Simulation summary

Compound, Case, Functional, Remark, Result
"m-ZrO2 (111) slab in vacuum (P21/c, 6 cation layers)", "2 Zr of the outermost cation layer replaced by Gd, with 1 O vacancy, per 49 Å² cell, no adsorbates", LDA on r²SCAN+rVV10 geometries, not checked against measurements, "E_sol (from bixbyite Gd2O3, releasing m-ZrO2) -0.286 eV per Gd; Δ(E_vac,near − E_vac,far) on doping (faces near to and far from the dopants) -0.28 eV"
a free-standing (010) film of 6 cation layers cut from polar orthorhombic (Pca21) HfO2, "polar axis c, 2×1 cell, bare, doped with 2 Gd for Hf and 1 O vacancy per 53 Å² cell, dopants in the middle layers", r²SCAN+rVV10, not checked against measurements; includes the doped film's leaving its phase, "E_sol (from bixbyite Gd2O3, releasing m-HfO2) -0.454 eV per Gd"